{"formula": "BaLa₅Ga₃", "sg": "P1̄, #2", "xc": "DFT-r2SCAN", "ΔHf [eV atom⁻¹]": -0.47}
{"formula": "LaRuSiO5", "sg": "P21/c", "xc": "DFT-r2SCAN", "ΔHf [eV atom⁻¹]": -2.57}
{"formula": "Zn₂S₃", "sg": "P2₁, #4", "xc": "r²SCAN+rVV10", "ΔHf [eV atom⁻¹]": -0.75}
{"formula": "vanadium pentoxide", "sg": "P2₁/m, #11", "case": "no spin", "xc": "r²SCAN+U+rVV10", "ΔHf [eV atom⁻¹]": -2.24, "experiment": "V2O5 (Pmmn): formation enthalpy = -370.6 kcal/mol (298.15 K)"}
{"formula": "Li₂Mg₂Rh₂B", "sg": "I4/mmm, #139", "xc": "DFT-r2SCAN", "ΔHf [eV atom⁻¹]": -0.23}
{"formula": "CuMoTe2S6", "sg": "Pca21", "xc": "r²SCAN+rVV10", "ΔHf [eV atom⁻¹]": -0.27}
{"formula": "RuO3", "sg": "Cmc21", "xc": "r²SCAN+rVV10", "ΔHf [eV atom⁻¹]": -0.83}
{"formula": "TiCo₂Be", "sg": "Fm3̄m, #225", "xc": "DFT-PBEsol", "ΔHf [eV atom⁻¹]": -0.46}
{"formula": "CaBi₂SnO₈", "sg": "C2/m, #12", "xc": "DFT-r2SCAN", "ΔHf [eV atom⁻¹]": -1.55}
{"formula": "Er₂Ga₃N₅", "sg": "Pca2₁, #29", "case": "no spin", "xc": "DFT-r2SCAN", "ΔHf [eV atom⁻¹]": -1.14}
{"formula": "cadmium telluride", "sg": "Pnma, #62", "xc": "r²SCAN+rVV10", "ΔHf [eV atom⁻¹]": -0.48, "experiment": "CdTe (F-43m): formation enthalpy = -92.5 kJ/mol (single crystal, 298 K)"}
{"formula": "Bi₂CuInO₆", "sg": "P1, #1", "xc": "r²SCAN+rVV10", "ΔHf [eV atom⁻¹]": -1.26}
{"formula": "Hg₂Se", "sg": "C2/c, #15", "xc": "r²SCAN+rVV10", "ΔHf [eV atom⁻¹]": -0.12}
{"formula": "Zn₂Ru₂O₅", "sg": "Pmn2₁, #31", "xc": "DFT-r2SCAN", "ΔHf [eV atom⁻¹]": -1.25}
{"formula": "La₂Th₃", "sg": "I4/mmm, #139", "xc": "r²SCAN+rVV10", "ΔHf [eV atom⁻¹]": 0.01}
{"formula": "BiAlRuTe5", "sg": "C2/m", "xc": "r²SCAN+rVV10", "ΔHf [eV atom⁻¹]": -0.32}
{"formula": "Ag2MnV3S8", "sg": "R3m", "xc": "r²SCAN+rVV10", "ΔHf [eV atom⁻¹]": -0.87}
{"formula": "Ir₃Cu₅", "sg": "P4/n, #85", "xc": "DFT-r2SCAN", "ΔHf [eV atom⁻¹]": 0.14}
{"formula": "SrTeF₆", "sg": "P2₁/c, #14", "xc": "DFT-r2SCAN", "ΔHf [eV atom⁻¹]": -2.99}
{"formula": "Nb₃Pd₄C₃", "sg": "P3, #143", "xc": "DFT-r2SCAN", "ΔHf [eV atom⁻¹]": -0.30}
{"formula": "CdGa₆GeAs₈", "sg": "Imm2, #44", "xc": "r²SCAN+rVV10", "ΔHf [eV atom⁻¹]": -0.32}
{"formula": "GdZrO₄", "sg": "Pbam, #55", "xc": "r²SCAN+rVV10", "ΔHf [eV atom⁻¹]": -3.51}
{"formula": "Mg₅CBi₂", "sg": "Cmc2₁, #36", "xc": "r²SCAN+rVV10", "ΔHf [eV atom⁻¹]": -0.13}
{"formula": "U₂TiC₂", "sg": "I4/mmm, #139", "xc": "DFT-r2SCAN", "ΔHf [eV atom⁻¹]": -0.19}
{"formula": "Cr2SnBi4", "sg": "P-3m1", "xc": "r²SCAN+rVV10", "ΔHf [eV atom⁻¹]": 0.06}
{"formula": "Y₂AgIn₂", "sg": "C2/m, #12", "xc": "DFT-r2SCAN", "ΔHf [eV atom⁻¹]": -0.53}
{"formula": "Pb₂TiO₆", "sg": "P4₂/mnm, #136", "xc": "r²SCAN+U+rVV10", "ΔHf [eV atom⁻¹]": -1.77}
{"formula": "LiMg₃Co₄Mn₈S₁₆", "sg": "P4̄m2, #115", "xc": "DFT-r2SCAN", "ΔHf [eV atom⁻¹]": -1.05}
{"formula": "MgPtMoO6", "sg": "P-1", "xc": "r²SCAN+rVV10", "ΔHf [eV atom⁻¹]": -1.89}
{"formula": "Ti5NiN", "sg": "Fd-3m", "xc": "DFT-r2SCAN", "ΔHf [eV atom⁻¹]": -0.62}
{"formula": "Zr₂TiN₂", "sg": "C2/m, #12", "xc": "DFT-r2SCAN", "ΔHf [eV atom⁻¹]": -1.64}
{"formula": "Cu3Nb2N3S", "sg": "Amm2", "xc": "r²SCAN+rVV10", "ΔHf [eV atom⁻¹]": -0.51}